DFT results

We ran DFT-r2SCAN on TiMoBC [No. 63] and found that its bulk modulus B0 is 282 GPa.
We ran r2SCAN+rVV10 on a (0001)-oriented surface of TiTa3S6 [No. 182] and found that its E_surf is 1.15 J/m2.
We ran r2SCAN+D4 on AgBiCuSbS4 [No. 31] and found that its heat of formation is -0.30 eV atom⁻¹.
We ran DFT-r2SCAN on Y3NiSb3 [P3m1] and found that its shear modulus of elasticity is 45 GPa and its Young's modulus (Y) is 113 GPa.
When the (100) surface of CuGaSiSe4 [I-4] (slab: large) is calculated with the study of adsorption in HSE06 (starting from r2SCAN's structures), the energy of adsorption of CO from the Heyd–Scuseria–Ernzerhof (HSE06) functional is -0.59 eV.
When Ru3IrTe8 [No. 148] is calculated with DFT-r2SCAN, the volume is 22.3 Å3/atom.
When a (010)-oriented surface of Er3Ru2Ge2Si [No. 63] is calculated with DFT-r2SCAN, the DFT-r2SCAN adsorption energy of atomic nitrogen is -1.59 eV.
When ordered Ga0.5Al0.5AsO4 [No. 2] is calculated with DFT-r2SCAN, the shear modulus of elasticity is 139 GPa and the Young's modulus (Y) is 350 GPa.